[ωB97M-V//r2SCAN+rVV10] a-HfO2 (6.7 OH/nm²), reaction OH* + Si(nBu)(OH)3 → C4H11O3Si* + H2O (Si(nBu)(OH)3 = butyltrihydroxysilane), A = 1.19 nm² per cell (remark: r2SCAN+rVV10 missed its lab check on barriers; a lower path may exist; one patch of a glass that a learned potential made): activation barrier relative to the adsorbed state = 0.49 eV, TS energy relative to separated reactants = -1.47 eV
[r2SCAN+rVV10] clean Si(001) 2×1, reaction SiCl4(g) → SiCl3* + Cl* (dissociative adsorption; the two halves go to the two atoms of one dimer) at whichever two nearby dimer atoms give the lowest path (bare Si and bare Si), A = 2.36 nm² per surface cell (remark: this method missed its lab check on barriers): E_a from the adsorbed state = 0.28 eV, transition state energy with respect to the isolated reactants = -0.13 eV, reverse reaction barrier = 2.44 eV, energetic span of the reaction path (largest rise from any state to a later one) = 0.28 eV
[RPBE//r2SCAN+rVV10] α-cristobalite SiO2(101) surface with 4.9 single silanols/nm², etch step (*O)3SiF + CF4(g) → (*O)2SiF2 + *OCF3 (CF4 breaking the Si-O back bond), simulation cell of 1.63 nm² (remark: r2SCAN+rVV10 missed its lab check on barriers): E_a (from the adsorbed state) = 3.73 eV, barrier height relative to the separated reactants = 3.86 eV, activation energy of the reverse reaction = 2.44 eV, overall E_a (max. rise from any state to a later state) = 3.86 eV
[RPBE//r2SCAN+rVV10] (100)-oriented Si0.5Ge0.5 with a 2×1 surface whose dimer atoms each carry one H, etch step (*Ge)2Si(OH)2 + H2O(g) + H2O(g) → (*Ge)Si(OH)3 + *GeH + H2O(g) (H2O breaking the Si-Ge back bond, with a second H2O as the proton's relay; once the site has reacted with 1 H2O), site: Si, initial bonds: O 1.64 Å, O 1.65 Å, Ge 2.38 Å, Ge 2.39 Å, bond broken: 2.38 Å, cell area: 1.22 nm² (remark: r2SCAN+rVV10 missed its lab check on barriers; a higher saddle may lie on the way; one random arrangement of the alloy; the saddle covers only part of the step): E_a (from the adsorbed state) = 1.61 eV, barrier height relative to the separated reactants = 1.14 eV, transition-state energy relative to the adsorbed products = 1.33 eV
[ωB97M-V//r2SCAN+rVV10] β-ZrF4(100), ligand transfer F* + AlCl(CH3)2 → CH3* + AlFCl(CH3), which hands CH3 to a top Zr atom (originally bonded to 6 F; already with 2 CH3 in place of as many F), 1.54 nm² cell (remark: r2SCAN+rVV10 missed its lab check on barriers; a higher saddle may lie on the way; a lower path may exist; the barrier may be largely the molecule's release from another site; the saddle may be that of another motion; this method's largest rise lies between other states): E_a from the adsorbed state = 2.20 eV, TS energy relative to separated reactants = 0.58 eV, reverse reaction barrier with an intermediate as the initial state = 1.10 eV
[HSE06-D3(BJ)//r2SCAN+rVV10] NH2/NH-terminated β-Si3N4(0001) (6.0 NH2/nm², 6.0 NH/nm²), etch step (*N)2(*NH)Si(CH3) + HF(g) → (*N)2SiF(CH3)···*NH2 (HF adding across the Si-N back bond (to *NH)), simulation cell of 1.50 nm² (remark: r2SCAN+rVV10 missed its lab check on barriers; a higher saddle may lie on the way): E_a (from the adsorbed state) = 1.53 eV, barrier height relative to the separated reactants = 0.81 eV, activation energy of the reverse reaction = 0.18 eV
[r2SCAN+rVV10] a-MoO3 surface (4.1 OH nm⁻²) representing the native oxide of molybdenum, reaction MoO2Br2 → MoO2Br* + Br*, A = 1.46 nm² per cell (remark: this method missed its lab check on barriers; from a constrained structure, not a true saddle; one patch of a glass that a learned potential made): activation barrier relative to the adsorbed state = 0.53 eV, TS energy relative to separated reactants = -0.44 eV
[r2SCAN on r2SCAN+rVV10 geometries] SiBCN glass (H atomic fraction 8%, model stoichiometry Si28B24N54C8H10), reaction B-C + NH3 → B-NH2 + H-C of one molecule with one B-C bond, for one typical 1.55 Å bond joining the target B (neighbors: 2 N, 1 C) to the leaving C (neighbors: 2 B, 2 Si, angles to this bond 99°, 111° and 118°) (remark: barely checked against measurements; the glass is a bond-switching model; other bonds change too; this glass's gap and easiest reactions may be those of defects; probably about 0.2 eV too low, to judge by coupled cluster on molecules; includes the molecule's move from another atom, where it may react more easily): ΔE‡ relative to the molecule's lowest minimum beside the bond = 2.90 eV
[r2SCAN+rVV10] clean GaAs(001)-c(4×4)β, reaction H2O(g) → OH* + H* (dissociative adsorption) at the two atoms of one dimer (bare As and bare As), the dimer is the middle one of its block, 1.28 nm² cell (remark: this method missed its lab check on barriers): E_a from the adsorbed state = 2.10 eV, transition state energy with respect to the isolated reactants = 1.82 eV, reverse reaction barrier = 0.60 eV
[r2SCAN on r2SCAN+rVV10 geometries] amorphous HfAl2O5, reaction Al-O + NH3 → Al-NH2 + H-O of one molecule with one Al-O bond, at one 1.85 Å bond picked as typical, with the attacked Al bonded to 5 O, and the leaving O to 3 Al at angles of 100° and 131° to the bond (remark: barely checked against measurements; a learned potential made the glass; other bonds change too; probably about 0.2 eV too low, to judge by coupled cluster on molecules; the search is unsure in glasses with a metal; includes the molecule's move from another atom, where it may react more easily): ΔE‡ relative to the molecule's lowest minimum beside the bond = 1.82 eV
[rev-vdW-DF2//r2SCAN+rVV10] NH2/H-terminated AlN(10-10), with one NH2 per surface Al and one H per surface N, reaction N-H* + MgCp2 → N-Mg(C5H5)* + CpH (first ligand exchange), A = 0.93 nm² per surface cell (remark: r2SCAN+rVV10 missed its lab check on barriers; a higher saddle may lie on the way): E_a from the adsorbed state = 0.89 eV, transition state energy with respect to the isolated reactants = -0.08 eV, barrier for the back reaction of the adsorbed products = 0.15 eV, effective energy barrier including the desorption step (largest climb from any state to any later state) = 1.09 eV
[optB88-vdW//r2SCAN+rVV10] bare TiN(100), reaction [C5H9O2]* + Ru(EtCp)2 → EtCp* + [C5H9O2]Ru(EtCp)* (Ru(EtCp)2 = bis(ethylcyclopentadienyl)ruthenium) at a full inhibitor layer of pivalic acid (bound by tBuCOOH → C5H9O2* + ½ H2; 3.9 per nm²), less one molecule per cell,, 1.78 nm² cell (remark: not checked against measurements; a lower path may exist; a structure isn't fully relaxed; from a constrained structure, not a true saddle; its electronic state is in doubt): activation barrier relative to the adsorbed state = 7.46 eV